{"compound": "baddeleyite (ZrO2)", "system": "Cl–H defect pair (Cl_{O}–H_{i}), charge +1, spin 1/2, on the O site with 3 Zr at a mean 2.09 Å, about C1 symmetry, nucleus: Zr with 6 O at 2.11 to 2.27 Å and 1 Cl at 2.44 Å, with the most spin", "method": "DD-PBE0 on HSE06 geometries", "remark": "hardly checked against measurements for such a metal; this charge is never the stable one; the orbital term is left out, and may be large; the isotropic part lacks core polarization", "axial ⁹¹Zr hyperfine coupling b (A∥ = a + 2b) [MHz]": 12.5}
{"compound": "AlN", "system": "Ti incorporated on the Al sublattice, charge 0, spin 1/2, about Cs symmetry, nucleus: Al with 4 N at 1.88 to 1.90 Å, 3.03 Å from the atom with the most spin, mean of 2 alike", "method": "DD-PBE0 on HSE06 geometries", "remark": "the isotropic part lacks core polarization", "isotropic ²⁷Al hyperfine coupling a [MHz]": 16.6, "axial ²⁷Al hyperfine coupling b (A∥ = a + 2b) [MHz]": 0.82}
{"compound": "amorphous InZnO_x (In/Zn = 1/2)", "system": "Zn atom (bonded to 5 O; to 6 O without the defect; 2.29 Å from the defect) at an O vacancy with one H 2.9 Å away (charge -1; as H on metal; the missing O was bonded to 4 Zn; the metals nearest to the vacant site are Zn at 1.5 Å, Zn at 1.6 Å, Zn at 1.8 Å, Zn at 2.3 Å and Zn at 3.2 Å)", "method": "r2SCAN meta-GGA", "remark": "not checked against measurements; a learned potential made the glass; it may ionize in a larger cell; metals trap two of the electrons, and in HSE06 such forms are almost never as stable as charge +1; without the cell's charged background, about 0.2 eV higher per unit of positive charge; with the core hole its sign may differ", "initial-state Zn 1s binding-energy shift (relative to its element's mean in the defect-free film) [eV]": 0.10, "initial-state Zn 1s binding-energy shift (relative to the same atom without the defect) [eV]": 0.14}
{"compound": "SiF2I2(ads) → SiFI2(ads) + F(ads) on HfSi(210) (Si termination, b < c < a setting)", "method": "harmonic transition-state theory on optB88-vdW//rev-vdW-DF2", "remark": "the same calculation in rev-vdW-DF2 missed its lab check on barriers; an adsorbate has partly split; it probably has a faster way to split", "log10 of the forward rate constant in s⁻¹ (200 °C)": 5.2, "log10 of the forward rate constant in s⁻¹ (300 °C)": 6.6, "log10 of the forward rate constant in s⁻¹ (400 °C)": 7.5}
{"compound": "free-standing wurtzite (P6_3mc) GaN(0001) slab with 6 cation layers", "system": "2×2 slab model with a 35 Å² cross section, Cl⁻/H⁺ added to the positive/negative side, 4 per side", "method": "r2SCAN+rVV10", "remark": "not checked against measurements; the relaxation didn't fully converge", "mean bond length in cation layer 1 (counted from the polarization's positive face) [Å]": 2.031, "mean bond length in cation layer 2 (counted from the polarization's positive face) [Å]": 1.950, "mean bond length in cation layer 3 (counted from the polarization's positive face) [Å]": 1.950, "mean bond length in cation layer 4 (counted from the polarization's positive face) [Å]": 1.951, "mean bond length in cation layer 5 (counted from the polarization's positive face) [Å]": 1.953, "mean bond length in cation layer 6 (counted from the polarization's positive face) [Å]": 1.939}
{"compound": "HF attack on a Sn(OH)3-OSn(OH)3 cluster representing SnO2 with Sn–O bond rupture in aqueous medium", "system": "1 supplementary explicit water, [etchant] 1 mol/L, the new group coordinating to the metal as the first step", "method": "LC-ωPBE-D3(BJ)/SMD//B3LYP-D4", "remark": "this method missed its lab check; includes the metal's uptake of water; the metal may hold too few waters; forms with a further bridge, which can be much lower, were left out", "Gibbs energy of the product complex relative to the separated reactants (25 °C) [kJ/mol]": -31.9}
{"compound": "the reaction SiH3N(CH3)2* → N(CH3)2* + SiH3* on Ru/Si-terminated CsCl-type RuSi(110) precovered with 12.3 F per nm²", "system": "0.97 nm² cell", "method": "harmonic transition-state theory on optB88-vdW//rev-vdW-DF2", "remark": "the same calculation in rev-vdW-DF2 missed its lab check on clean surfaces' barriers; the surface itself rearranges; the layer rearranges into a lower form than its reference; an adsorbed state may be short-lived; it may split as it lands; the layer has a lower arrangement that the search missed; counts from the reactant's rearranged layer; the top may be too high, as its layer is in a higher form than the reactant's; may include a further rebuilding of the surface; only an estimate, as no saddle converged; may be too fast, as any rise to the separated fragments isn't counted", "log10 of the forward rate constant in s⁻¹ (200 °C)": -54.0, "log10 of the forward rate constant in s⁻¹ (300 °C)": -42.5, "log10 of the forward rate constant in s⁻¹ (400 °C)": -34.4}
{"compound": "hydroxylated anatase TiO2(001), with 4.7 terminal OH per nm²", "system": "reaction O-H* + Ti(NEtMe)4 → O-Ti(NEtMe)3* + HNEtMe (first ligand exchange), 1.28 nm² cell", "method": "rev-vdW-DF2//r2SCAN+rVV10", "remark": "not checked against measurements", "reaction energy (from the separated reactants to the separated products) [eV]": -1.50, "reaction energy (from the separated reactants to the separated products, at the best site found) [eV]": -1.62, "reaction energy (from the separated reactants to the adsorbed products, before desorption) [eV]": -1.58, "desorption energy of the gaseous product [eV]": 0.09}
{"compound": "amorphous InGaO_x (In/Ga = 1/1)", "system": "O atom (of those within 4 Å) whose 1s level changes most at an O vacancy (charge 0)", "method": "r2SCAN with a full core hole", "remark": "such values missed their lab check; a learned potential made the glass; some sites may ionize in a larger cell; some sites aren't minima in HSE06; some sites include a lasting rearrangement of the glass", "onset of the O K-edge absorption (where the cross-section reaches 0.25 Mb, with 1 eV broadening, calibrated to ZnO's measured peak, mean over the 3 sites where it's bonded to 2 In and 2 Ga) [eV]": 531.55, "onset of the O K-edge absorption (where the cross-section reaches 0.25 Mb, with 1 eV broadening, calibrated to ZnO's measured peak, mean over the 3 sites where it's bonded to 3 In) [eV]": 531.36, "onset of the O K-edge absorption (where the cross-section reaches 0.25 Mb, with 1 eV broadening, calibrated to ZnO's measured peak, mean over the 3 sites where it's bonded to 3 In and 1 Ga) [eV]": 531.58, "onset of the O K-edge absorption (where the cross-section reaches 0.25 Mb, with 1 eV broadening, calibrated to ZnO's measured peak, mean over the 5 sites where it's bonded to 1 In and 2 Ga) [eV]": 532.14, "centroid of the O K-edge absorption (over 528 to 548 eV, with 1 eV broadening, calibrated to ZnO's measured peak, mean over 32 sites) [eV]": 538.52, "centroid of the O K-edge absorption (over 528 to 548 eV, with 1 eV broadening, calibrated to ZnO's measured peak, lowest of 32 sites) [eV]": 537.94}
{"compound": "an O vacancy near the interface of orthorhombic Hf0.5Zr0.5O2(100) on amorphous Al2O3", "system": "2.1 Å into the orthorhombic Hf0.5Zr0.5O2 from interface 1, at a site bonded to 2 Hf + 1 Zr", "method": "HSE06 hybrid DFT", "remark": "one site in one model", "net spin moment (charge state -1) [μB]": 1, "shortest distance across the vacancy, Zr-Hf (charge state -1) [Å]": 3.45, "largest Hirshfeld spin of one atom, on Zr (charge state -1) [μB]": 0.37}
{"compound": "zinc-blende InP", "space_group": "F-43m", "system": "vacancy of P next to interstitial H, charge +1, spin 1/2, about Cs symmetry, nucleus: P with 4 In at 2.55 to 2.60 Å, 2.6 Å from the atom with the most spin", "method": "HSE06 hybrid DFT", "remark": "this charge is never the stable one", "net spin on the atom (in its Voronoi cell) [electrons]": 0.047, "net s spin on the atom (in its PAW sphere) [electrons]": 0.005, "net p spin on the atom (in its PAW sphere) [electrons]": 0.019, "net d spin on the atom (in its PAW sphere) [electrons]": 0.001}
{"compound": "CH2CH2I adsorbed on the (111) face of rhodium with an existing adlayer of 1.9 acac/nm²", "system": "1.57 nm² cell, acac: acetylacetonate", "method": "rev-vdW-DF2", "remark": "this method missed its lab check on clean surfaces; an adsorbed state may be short-lived", "formation energy (against CH4(g), HI(g) and H2(g)) [eV]": 0.72}